Calculated properties

| Compound | Space group | System | Functional | E_surf [J/m²] |
|---|---|---|---|---|
| (11-20) F6K4Mn surface | R-3c, No. 167 | - | r²SCAN+U | 0.31 |
| antifluorite Na2Se | Fm-3m | (111) surface | r²SCAN+rVV10 | 0.33 |